Crystal, Space group, Case, Method, Remark, Ionization energy [eV]
CrCs4Te4 (110), I-42m, film thickness 5.3 Å, PBEsol, -, 3.34
In4RbI5 (100), I4/m, film thickness 10.9 Å, LDA, -, 4.72
SnGe (001), Pmma, "6.2 Å slab, dangling bonds saturated with H", r2SCAN, -, 5.08
Bi2Se2Te (100), Immm, film thickness 12.7 Å, r²SCAN+D3(BJ), -, 5.35
Hf2MgO5 (001), Cmcm, film thickness 5.2 Å, HSE06@PBE, -, 6.69
Zn2Hg2STe3 (010), Cm, film thickness 10.8 Å, LDA, -, 5.44
SnPbSSe (11-20), R3m, film thickness 6.3 Å, HSE06, "doubtful: the cells may differ in a second way, such as a distortion that only some of them made, so their differences needn't come from the stated change", 4.61
SnPb4S3Se2 (010), Cm, film thickness 4.2 Å, PBEsol, -, 4.77
Pb2SeTe (100), Pmn21, film thickness 11.1 Å, HSE06, -, 4.89
CaOBr, -, sheet, PBEsol, -, 7.39
Mo2WSSe5, Cm, "two-dimensional structure, 1L nanosheet", LDA, doubtful, 5.71
SnGeSe3, P21/c, "two-dimensional structure, 2 monolayers", rVV10, -, 5.38